First-principles data

As measured, unstrained SrSe (NaCl type, Fm-3m) has a smallest direct gap of 4.47 eV (single crystal, 2 K, direct gap at X point). We ran DFT (PBEsol) on B1 SrSe ((001) biaxial strain, ε = -2.4%) and found that its calculated smallest valence-to-conduction band gap at the same k-point is 2.514 eV.
When Al0.5In0.5P (alloy, F-43m) is measured, the smallest direct gap is 2.61 eV (film, 6e+17 carriers per cm³, p-type cladding layer in laser structure, photoreflectance). We ran GLLB-SC on InAlP2 (P-4m2) (+1.6% uniaxial strain along [110], other dimensions held) and found that its calculated smallest valence-to-conduction band gap at the same k-point is 2.825 eV.
In experiments on unstrained ZnS (2H, P63mc), the band gap is 3.91 eV (2 K, gap at Gamma). We ran HSE06 hybrid DFT on wurtzite ZnS ((0001) biaxial strain, ε = +1%) and found that its calculated smallest valence-to-conduction band gap at the same k-point is 3.527 eV.
We ran WC on rock-salt BaTe (uniaxially strained by +0.75% along [110]) and found that its calculated smallest valence-to-conduction band gap at the same k-point is 1.803 eV.